formula  space group  theory  remark  K/G  compressional wave velocity [km s⁻¹]  sound velocity vT (shear mode) [km s⁻¹]  average acoustic velocity [km s⁻¹]  ΘD [K]  minimal lattice thermal conductivity (k_min) [W/mK]
Sr2Pt2Ag  Immm  r2SCAN  metallic, and in good metals electrons carry most of the heat  2.68  3.47  1.73  1.94  200  0.46